harmonic transition-state theory on RPBE//rev-vdW-DF2 predicts that the reaction CH3N(C)CH2CNC* → CH3N(C)CHCNC* + H* on Co(0001) has a log10 of the forward rate constant in s⁻¹ (200 °C) of 1.8, a log10 of the forward rate constant in s⁻¹ (300 °C) of 3.7, a log10 of the forward rate constant in s⁻¹ (400 °C) of 5.0 and a log10 of the backward rate constant in s⁻¹ (300 °C, per site at unit coverages) of 0.7.

r2SCAN+rVV10//rev-vdW-DF2 gives the surface reaction Al(CH₃)₃I(ads) + MoO₂I(ads) → Al(CH₃)₂I(ads) + MoO₂(CH₃)I(ads) on Mo(111) (remark: this method puts whole depositions too far uphill; a pose with a barely broken bond is lower) a reaction energy (each species adsorbed separately) of -1.49 eV.

r2SCAN-D4//ωB97X-D3(BJ) predicts that gaseous NiCl2(NHMe2) (name: dichloro(dimethylamine)nickel) (remark: not checked against measurements; this method's vertical and adiabatic electronic energies are in an impossible order, so at least one is poor) has a vertical ionization energy of 9.00 eV.

LAK ΔSCF on r2SCAN geometries predicts that In-Ga-Zn oxide (amorphous, 2:3:1 metal atomic ratio) (defect-free quenched configuration #8) (remark: such values missed their lab check; a learned potential made the glass) has a change in the mean binding-energy difference O 1s less In 3d (relative to crystalline In2O3) of 0.24 eV, a change in the mean binding-energy difference O 1s less Ga 2p (relative to crystalline β-Ga2O3) of -0.15 eV and a change in the mean binding-energy difference O 1s less Zn 2p (relative to crystalline ZnO) of -0.14 eV.

DFT-PBEsol gives wurtzite-type AlN containing O at 6.25% of anion sites and charge-balancing cation vacancies at 2.08% of cation sites ((0001) film at +2% biaxial strain, Al47N45O3 cell, uniform polarization reversal through the layered hexagonal structure) (remark: not checked against measurements) a switching barrier of 227.7 meV per formula unit and an energy of the reversed state relative to the start, with the dopants left in place of 0.0 meV per formula unit.

r2SCAN + T-matrix and Boltzmann transport predicts that Mn on a lattice site (MnGe) in Ge (neutral defect with 3 unpaired electrons, concentration 1 × 10²⁰ cm⁻³, T = 300 K, RTA) (remark: this method missed its lab check; leaves out scattering by the defect's spin or reorientation) has a phonon frequency (below which 50% of the heat is carried) of 1.1 THz and a phonon mean free path (below which 50% of the heat is carried) of 320 nm.

PBEsol (partly with r2SCAN force constants) + T-matrix predicts that Al-site Zr (ZrAl) in alpha-Al₂O₃ (#167) (charge state +1) (remark: not checked against measurements; the defect's scattering is probably a little low; a charged defect's resonance can depend on the cell's size) has a lowest resonant phonon-scattering frequency (sharp or broad, from the scattering phase shifts) of 4.0 THz.

optB88-vdW on rev-vdW-DF2 geometries predicts that an ordered monolayer of the carboxylic acid C7HF5O2 (R-COOH → RCOO* + H*, R = pentafluorophenyl, H* on a surface anion) on clean GaN(101̄0) surface (2.43 molecules/nm², 2 per cell) (remark: not checked against measurements) has a reaction energy per molecule (from the uncoated surface and the gas, negative if favourable) of -4.07 eV.

r2SCAN+rVV10 gives one Ne atom in amorphous La2Si2O7 (at one cell's bottleneck, in a ring of 3 La, 1 Si and 4 O atoms, centred 1.3 Å from the nearest atom of the undisturbed glass, closest contact Ne to O 2.42 Å) (remark: a learned potential made the glass; bonds of the glass change) a length of the hop over the barrier of 5.5 Å, a largest net move of an atom of the glass in the hop over the barrier of 0.2 Å, a barrier of that single hop from its shallower side (at coarser settings) of 0.83 eV and a barrier of that single hop from its deeper side (at coarser settings) of 1.57 eV.

DFT (r2SCAN) predicts that an O atom (bonded to 3 In and 1 Zn; 3.93 Å from the defect) at interstitial H (charge -1; as a hydroxyl; nearest metals Zn at 2.5 Å, In at 2.6 Å, In at 2.6 Å, In at 2.7 Å and In at 3.1 Å) in amorphous In-Zn oxide (In:Zn = 5:1) (remark: such values missed their lab check; a learned potential made the glass; it may ionize in a larger cell; metals trap two of the electrons, and in HSE06 such forms are almost never as stable as charge +1; includes a lasting rearrangement of the glass) has a quadrupole coupling C_Q of ¹⁷O of -1.90 MHz and a field-gradient asymmetry η of 0.50.

DFT (r2SCAN) predicts that the C–vacancy complex (CN–VAl) in AlN (spin-polarized, total moment 1 μB at charge state -1 and 0 μB at charge state -2) (remark: one charge is never the lowest (negative U); such energies were too low in their lab check) has a vertical emission energy if radiative (electron capture at charge -1) of 2.46 eV, a vertical photoionization energy (electron release from charge -2) of 3.47 eV, a vertical emission energy if radiative (hole capture at charge -2) of 1.44 eV and a vertical photoionization energy (hole release from charge -1) of 2.45 eV.

HSE06+D3(BJ)//r2SCAN+rVV10 gives Au_4 cluster on monolayer MoTe₂ (non-reacted adsorption configuration) (remark: the same calculation in r2SCAN+rVV10 missed its lab check; the flat form isn't level) an energy of the heaped or upright form less the flat-lying form of -0.11 eV.

rev-vdW-DF2 predicts that AlCl₂ adsorbed on the (101̄1) facet of Ni₂Al₃ with Al as the terminating layer has a shortest bond from adsorbate Al to surface Al of 2.62 Å, a shortest bond from adsorbate Cl to surface Al of 2.37 Å and a longest Al-Cl bond length within the adsorbate of 2.39 Å.

HSE06 on r2SCAN geometries predicts that an In atom (bonded to 5 O; 3.67 Å from the defect) at an O vacancy holding one H (charge +1; as H on metal; the missing O was bonded to 2 In and 1 Ga; nearest metals Ga at 1.7 Å, In at 2.2 Å, In at 2.3 Å, In at 3.6 Å and In at 3.7 Å) in indium gallium oxide (amorphous, 1 In per 1 Ga) (remark: such values missed their lab check, which had only other elements; a learned potential made the glass) has a quadrupole coupling C_Q of ¹¹⁵In of -196 MHz.

DFT (r2SCAN) gives a Zn atom (bonded to 4 O; 2.70 Å from the defect) at interstitial H (charge -1; as a hydroxyl; nearest metals Zn at 2.6 Å, Zn at 2.7 Å, Zn at 2.9 Å, Ga at 3.0 Å and In at 3.2 Å) in In-Ga-Zn oxide (amorphous, 1:3:6 metal atomic ratio) (remark: such values missed their lab check; a learned potential made the glass; it may ionize in a larger cell; metals trap two of the electrons, and in HSE06 such forms are almost never as stable as charge +1) a quadrupole coupling C_Q of ⁶⁷Zn of -11.1 MHz and a field-gradient asymmetry η of 0.38.

harmonic transition-state theory on r2SCAN+rVV10//rev-vdW-DF2 predicts that Si₃H₈* → SiH₃SiHSiH₃* + H* on I-precovered, Si-terminated tetragonal MoSi₂(112) (5.6 I/nm²) (cell cross-section 1.24 nm^2) (remark: the same calculation in rev-vdW-DF2 missed its lab check on clean surfaces' barriers; the barrier may be far too high, as the path may not begin at the reactant's lowest pose; the surface itself rearranges; the layer rearranges into a higher form than its reference, and a lower one may exist; the search may have missed a lower arrangement of the layer) has a log10 of the reaction probability per collision from the gas (300 °C, if the layer doesn't block it) of -12.0.

DD-PBE0 on HSE06 geometries predicts that the W–Y complex (WHf–YHf) in HfZrO₄ (#7) (polar orthorhombic phase, Hf and Zr in alternate (001) planes, charge -1, spin 1, about C1 symmetry, nucleus: Zr with 7 O at 2.05 to 2.24 Å, 3.43 Å from the atom with the most spin) (remark: not checked against measurements) has a quadrupole coupling eQVzz/h of ⁹¹Zr of -18.3 MHz.

transition-state theory on r2SCAN+rVV10 predicts that a single Nb atom adsorbed on Ag(111) (remark: this method missed its lab check on barriers; only a scale, as the barrier is under 3 kT) has a rate per path of hopping in the easiest direction (25 °C) of 6.7e+11 s⁻¹, a rate per path of hopping in the easiest direction (100 °C) of 7.7e+11 s⁻¹, a rate per path of hopping in the easiest direction (250 °C) of 9.2e+11 s⁻¹ and a rate per path of hopping in the easiest direction (400 °C) of 1e+12 s⁻¹.

LAK on r2SCAN geometries gives a Ga atom (neighbours O at 1.81, 1.82, 1.86 and 1.88 Å; nearest metal Zn at 2.87 Å; 4.73 Å from the defect) at an O vacancy holding one H (charge 0; as H on metal; the missing O was bonded to 1 Ga and 2 Zn; nearest metals Ga at 1.8 Å, Zn at 1.9 Å, Zn at 1.9 Å, Zn at 3.2 Å and Zn at 3.3 Å) in gallium zinc oxide (amorphous, 1 Ga per 5 Zn) (remark: a learned potential made the glass; it may ionize in a larger cell; this form is never the stable one in HSE06) a net s spin on the atom (in its PAW sphere) of 0.002 electrons, a net p spin on the atom (in its PAW sphere) of 0.001 electrons and a net d spin on the atom (in its PAW sphere) of 0.001 electrons.

r2SCAN on PBEsol geometries predicts that Ge randomly substituted for Al in Al₃Sc (#221) (concentration 4% on the aluminum sublattice, 2.9 per 100 sites overall) has a rough share of the projected density of states at the Fermi level (on Sc) of 68 %, a rough share of the projected density of states at the Fermi level (on Al) of 29 % and a rough share of the projected density of states at the Fermi level (on Ge) of 3 %.

harmonic transition-state theory on r2SCAN+rVV10//rev-vdW-DF2 predicts that the SiH₂CH₃–H bond-breaking step SiH₃CH₃* → SiH₂CH₃* + H* on Si-terminated Mo₃Si(110) with 7.4 CH₃ nm⁻² preadsorbed (cell cross-section 1.35 nm^2) (remark: the same calculation in rev-vdW-DF2 missed its lab check on clean surfaces' barriers; the layer rearranges into a lower form than its reference; the layer has a lower arrangement that the search missed; the layer rearranges into a higher form than its reference, and a lower one may exist) has a log10 of the backward rate constant in s⁻¹ (300 °C, per site at unit coverages) of 7.1.

ωB97X-D3(BJ) predicts that the gas-phase protolysis SiH(N(CH3)2)3 + HBr → SiHBr(N(CH3)2)2 + HN(CH3)2 has a Si-N distance (reacting bond in the first reactant) of 1.72 Å, a Si-N Mayer bond order (reacting bond in the first reactant) of 1.14, a Hirshfeld charge on the Si in the first reactant of 0.41 e, a H-Br distance (reacting bond in the second reactant) of 1.42 Å and a H-Br Mayer bond order (reacting bond in the second reactant) of 0.99.

r2SCAN molecular dynamics gives the recoil ejection of H from the surface of bare p(2×2) buckled-dimer (100) surface of silicon modified by adding 6.8 HF per square nanometer (1.18 nm² slab at 0 K, H launched at 3.729 eV along the outward normal from 1.88 Å below the top atom, 1 bond to substrate Si, single run) a force pulling the H back (at 2.13 fs) of 3.05 eV/Å, a force pulling the H back (at 4.97 fs) of 2.51 eV/Å, a force pulling the H back (at 9.29 fs) of 0.77 eV/Å, a force pulling the H back (at 15.43 fs) of 0.29 eV/Å, a force pulling the H back (at 23.41 fs) of 0.09 eV/Å and a force pulling the H back (at 33.91 fs) of 0.00 eV/Å.

r2SCAN+rVV10 predicts that a parallel-plate capacitor of wurtzite-type Zn₀.₆₇Mg₀.₃₃O(0001) with both Ta(110) plates grounded (8 layers of cations, ordered alloy, minority-cation zigzag chains, bcc Ta electrode at the film's in-plane lattice constant, monodomain) (remark: this method missed its lab check; an interface reacted; carriers spilled into the film in r2SCAN+rVV10, so barriers and fields reflect a pinned band edge, not the interface; includes any change in the interface's bonding) has a change in the electron barrier on polarization switching (pointing away from the electrode minus toward it) of -0.11 eV and an effective screening length of -0.006 Å.